r2SCAN predicts that Ru3Nb [Pm-3m] (in the NbNi3 lattice) has a mean nearest-neighbour (NN) spacing of 2.582 Å and an avg. NN distance at the Ru site (12 neighbors) of 2.582 Å.
r2SCAN gives CdAs2PbO6 [R3] (on the lattice of CdSb2PbO6) a mean nearest-neighbour (NN) spacing of 1.878 Å and an avg. NN distance at the As site (3 neighbors) of 1.804 Å.
r2SCAN predicts that GaV3O8 [Cm] (ε = -3.6% along [010], all other strain components zero) has a mean nearest-neighbour (NN) spacing of 1.761 Å, a smallest first-neighbour distance of oxygen of 1.651 Å and a maximum distance from O to its first-shell neighbors of 2.255 Å.
r2SCAN predicts that GaIn5As3PSb2 [P1] (+2.4% (010) biaxial strain, out-of-plane dimension fixed) has a mean nearest-neighbour (NN) spacing of 2.628 Å, a smallest first-neighbour distance of gallium of 2.468 Å and a maximum distance from Ga to its first-shell neighbors of 2.555 Å.
r2SCAN predicts that MnBaGe [P4/nmm] (-3% (100) biaxial strain, out-of-plane dimension fixed) has a mean nearest-neighbour (NN) spacing of 2.844 Å, a smallest first-neighbour distance of barium of 3.394 Å and a maximum distance from Ba to its first-shell neighbors of 3.669 Å.
r2SCAN gives MoMgN2 [P63/mmc] (sheared by +4.5% between the [0001] and [11-20] axes) a mean nearest-neighbour (NN) spacing of 2.094 Å, a smallest first-neighbour distance of nitrogen of 2.093 Å and a maximum distance from N to its first-shell neighbors of 2.213 Å.
r2SCAN gives Ni2Nb [P6/mmm] (in the MoNi2 lattice) a mean nearest-neighbour (NN) spacing of 2.404 Å and an avg. NN distance at the Nb site (14 neighbors) of 2.643 Å.
r2SCAN predicts that AlZnCuTi [F-43m] (in the TiPdZnAl lattice) has a mean nearest-neighbour (NN) spacing of 2.681 Å and an avg. NN distance at the Cu site (8 neighbors) of 2.681 Å.
r2SCAN gives NaBaHgSb [F-43m] (on the lattice of NaCaHgSb) a mean nearest-neighbour (NN) spacing of 3.278 Å and an avg. NN distance at the Ba site (8 neighbors) of 3.278 Å.
r²SCAN+D3(BJ) gives black phosphorus (ε = -2.25% along [100], all other strain components zero) a mean nearest-neighbour (NN) spacing of 2.187 Å, a smallest first-neighbour distance of phosphorus of 2.187 Å and a maximum distance from P to its first-shell neighbors of 2.250 Å.
r2SCAN predicts that Pt2Mo [Immm] (+1.6% (100) biaxial strain, out-of-plane dimension fixed) has a mean nearest-neighbour (NN) spacing of 2.752 Å, a smallest first-neighbour distance of molybdenum of 2.760 Å and a maximum distance from Mo to its first-shell neighbors of 2.845 Å.
HSE06 gives HfTa2WO10 [P4mm] (+1.8% shear strain between [110] and [001]) a mean nearest-neighbour (NN) spacing of 1.841 Å, a smallest first-neighbour distance of tantalum of 1.801 Å and a maximum distance from Ta to its first-shell neighbors of 1.900 Å.
PBEsol gives ZrSe [P4/nmm] (in the ZrS lattice) a mean nearest-neighbour (NN) spacing of 2.645 Å and an avg. NN distance at the Se site (6 neighbors) of 2.666 Å.
r²SCAN+D3(BJ) gives oxygen difluoride [I41/amd] (remark: doubtful: two programs disagree under rVV10) a mean nearest-neighbour (NN) spacing of 1.402 Å, an a-axis lattice constant of 7.177 Å and a d_avg (F site to first-shell neighbours) of 1.402 Å.
r2SCAN predicts that BiBa2K2Sb [P-4m2] (-2.25% (100) biaxial strain, out-of-plane dimension fixed) has a mean nearest-neighbour (NN) spacing of 3.528 Å, a smallest first-neighbour distance of antimony of 3.512 Å and a maximum distance from Sb to its first-shell neighbors of 3.551 Å.
r2SCAN predicts that Pt4VMnHf2 [Cmmm] (in the Mo2MnVPt4 lattice) has a mean nearest-neighbour (NN) spacing of 2.718 Å and an avg. NN distance at the Hf site (12 neighbors) of 2.755 Å.
r2SCAN predicts that Ca3AlN3 [P4/mmm] (+2% uniaxial strain along [001], other dimensions held) has a mean nearest-neighbour (NN) spacing of 2.111 Å, a smallest first-neighbour distance of nitrogen of 1.753 Å and a maximum distance from N to its first-shell neighbors of 2.508 Å.
r2SCAN predicts that W2ZrTiN4 [Amm2] (in the TiNbW2N4 lattice) has a mean nearest-neighbour (NN) spacing of 2.119 Å and an avg. NN distance at the Zr site (6 neighbors) of 2.241 Å.
r2SCAN predicts that LiO8 [Cm] (sheared by +4.5% between the [010] and [100] axes) (remark: doubtful: two programs disagree under PBEsol) has a mean nearest-neighbour (NN) spacing of 1.315 Å, a smallest first-neighbour distance of oxygen of 1.210 Å and a maximum distance from O to its first-shell neighbors of 1.235 Å.
r2SCAN gives L12 GaFe3 (+2% (001) biaxial strain, out-of-plane dimension fixed) a mean nearest-neighbour (NN) spacing of 2.600 Å, a smallest first-neighbour distance of iron of 2.600 Å and a maximum distance from Fe to its first-shell neighbors of 2.626 Å.
r²SCAN+D3(BJ) gives SnTi2SSe5 [P3m1] (in the Hf2SnSSe5 lattice) a mean nearest-neighbour (NN) spacing of 2.608 Å and an avg. NN distance at the Ti site (6 neighbors) of 2.578 Å.
rev-vdW-DF2 gives Ge2SeTe [R3m] (+3% (0001) biaxial strain, out-of-plane dimension fixed) a mean nearest-neighbour (NN) spacing of 2.754 Å, a smallest first-neighbour distance of tellurium of 2.828 Å and a maximum distance from Te to its first-shell neighbors of 2.828 Å.
r2SCAN gives Sr2Si3GeO10 [P-1] (in the Ca2Si3GeO10 lattice) a mean nearest-neighbour (NN) spacing of 1.743 Å and an avg. NN distance at the Sr site (7 neighbors) of 2.439 Å.
r2SCAN gives Ag3AsSe4 [P-43m] (-2.4% (111) biaxial strain, out-of-plane dimension fixed) a mean nearest-neighbour (NN) spacing of 2.452 Å, a smallest first-neighbour distance of arsenic of 2.372 Å and a maximum distance from As to its first-shell neighbors of 2.375 Å.
HSE06 gives InMn2AgTe4 [I-42m] (+1.5% (001) biaxial strain, out-of-plane dimension fixed) a mean nearest-neighbour (NN) spacing of 2.802 Å, a smallest first-neighbour distance of indium of 2.825 Å and a maximum distance from In to its first-shell neighbors of 2.825 Å.
r2SCAN gives Cd2Ca3As4 [C2/m] (in the Ca3Cd2P4 lattice) a mean nearest-neighbour (NN) spacing of 2.704 Å and a d_avg (As site to first-shell neighbours) of 2.805 Å.
r2SCAN gives MgNbCu4 [F-43m] (on the lattice of MgZrCu4) a mean nearest-neighbour (NN) spacing of 2.616 Å and an avg. NN distance at the Nb site (16 neighbors) of 2.936 Å.
r2SCAN gives Ru2SrO6 [P-31m] (+1.6% (10-10) biaxial strain, out-of-plane dimension fixed) a mean nearest-neighbour (NN) spacing of 2.005 Å, a smallest first-neighbour distance of oxygen of 1.933 Å and a maximum distance from O to its first-shell neighbors of 1.942 Å.
r2SCAN gives cesium titanium(IV) bromide [Fm-3m] (in the Cs2ZrBr6 lattice) a mean nearest-neighbour (NN) spacing of 2.831 Å and an avg. NN distance at the Ti site (6 neighbors) of 2.528 Å.
r2SCAN gives GaZn2Rh [P4/mmm] (in the RhCu2Ga lattice) a mean nearest-neighbour (NN) spacing of 2.544 Å and an avg. NN distance at the Zn site (12 neighbors) of 2.619 Å.
PBEsol gives BiPdCe [P63/mmc] (in the CePdSb lattice) a mean nearest-neighbour (NN) spacing of 2.843 Å and an avg. NN distance at the Bi site (3 neighbors) of 2.630 Å.
HSE06 predicts that AuSrH3 [R3m] has a mean nearest-neighbour (NN) spacing of 1.881 Å, an a-axis lattice constant of 5.514 Å and an avg. NN distance at the Sr site (9 neighbors) of 2.746 Å.